optB88-vdW on rev-vdW-DF2 geometries predicts that an ordered monolayer of the amine C10H6F17N (R-NH2 → RNH2*, R = 1H,1H,2H,2H-perfluorodecyl) on unpassivated (110) face of rutile-structured SnO2 (areal density 3.11 nm⁻², 2-molecule supercell) (remark: this kind of calculation missed its lab check; sensitive to the slab's thickness; such changes were mostly too negative) has a work function shift ΔΦ on coating (vacuum-level step, excluding band bending) of -1.38 eV.